DFT results

At the DFT (LDA) level, LaO6PtSb (#149) shows a calculated VBM–CBM gap of 2.28 eV.
According to DFT-PBEsol, FeHf3Rh2 (#123) ((001) biaxial strain, ε = -1.2%) has a calculated VBM–CBM gap of 0.00 eV.